At the PET-OMAD-S (machine-learned potential) level, HfMoSi (No. 189) shows a ΔEf of -0.7 eV atom⁻¹.
At the BEEF-vdW level, Ta3VPt4Al4 (No. 215) shows a ΔEf of -0.5 eV atom⁻¹.
According to RPA@r2SCAN, AlWN3 (No. 11) (remark: doubtful: it includes the strain energy of another functional's geometry) has a ΔEf of -0.5 eV atom⁻¹.
At the HSE06 hybrid DFT level, SrPdAl3 (No. 107) shows a ΔEf of -0.6 eV atom⁻¹.